Calculated properties

We ran PBEsol+U+SOC on FeBi2F8 (No. 12) ((001) plane strained biaxially by +1%) and found that its total magnetic moment per atom is 0.4 μ_B/atom. When FeIr2Co (No. 59) is calculated with MS-PBEl, the total magnetic moment per atom is 0.9 μ_B/atom. We ran GGA-PBEsol on alpha-TeVO4 (No. 14) ((100) plane strained biaxially by +0.5%) and found that its total magnetic moment per atom is 0.2 μ_B/atom. Experiment gives unstrained Ba2FeMoO6 (double perovskite, Fm-3m) a saturation moment per atom of 0.3 μB (polycrystal, high-field value, low temperature, SQUID magnetometry). When double perovskite barium ferromolybdate ((110) plane strained biaxially by -0.8%) is calculated with GGA-PBEsol, the total magnetic moment per atom is 0.4 μ_B/atom. We ran GGA-PBEsol on TiFe3Al2 (No. 123) ((001) plane strained biaxially by -3.6%) and found that its total magnetic moment per atom is 0.2 μ_B/atom. When Mn5Pt4Au (No. 123) is calculated with HLE17 (remark: not the ground state), the total magnetic moment per atom is 2.3 μ_B/atom. When KMoOsO6 (No. 162) is calculated with GGA-PBEsol (remark: doubtful), the total magnetic moment per atom is 0.0 μ_B/atom. When spinel nickel germanate (+3% [110] uniaxial strain) is calculated with r²SCAN, the total magnetic moment per atom is 0.6 μ_B/atom. We ran DFT-LDA on Mn2Hf2CSi2 (No. 139) (moments aligned ferromagnetically) and found that its total magnetic moment per atom is 0.2 μ_B/atom. We ran GGA-PBEsol on Cs2KVBr6 (No. 225) (lattice parameters set to Cs2KVCl6 values) and found that its total magnetic moment per atom is 0.2 μ_B/atom. When HfCrPd6 (No. 123) is calculated with WC, the total magnetic moment per atom is 0.3 μ_B/atom. We ran GGA-PBEsol on AgMn2GaTe4 (I-42m) (remark: not the ground state) and found that its total magnetic moment per atom is 1.2 μ_B/atom. When MnPdPtO6 (P-31c) (spins ferromagnetic) is calculated with r2SCAN+rVV10, the total magnetic moment per atom is 0.3 μ_B/atom. When Au5Ni4 (No. 12) is calculated with r²SCAN (remark: doubtful), the total magnetic moment per atom is 0.2 μ_B/atom. We ran GGA-PBEsol on Y2Ru2O7 (Fd-3m) (-1.5% uniaxial strain along [001], other dimensions held) and found that its total magnetic moment per atom is 0.1 μ_B/atom. In the lab, Co2FeSi (Fm-3m) shows a saturation moment per atom of 1.49 μB (bulk). When Co2FeSi (No. 123) is calculated with BEEF-vdW, the total magnetic moment per atom is 1.1 μ_B/atom.